First-principles data

When a thin film exposing the (100) face of ordered In0.5Ga0.5As (~12 Å thick ({11-20} of the parent hexagonal lattice), outermost As replaced by Sb) is calculated with HSE06 hybrid DFT, the electron affinity is 3.60 eV.
When ordered Mg0.25Zn0.75Sn0.5Si0.5O3 (space group R3) is calculated with MACE-MPA-0+D3(BJ) (machine-learned potential), the formation energy is -2.17 eV per atom.